Compound & Space group & Theory & Lowest optical phonon at the zone centre (negative if imaginary) [cm⁻¹] \\
\hline
AlScBa & No. 129 & HISS & 72.62 \\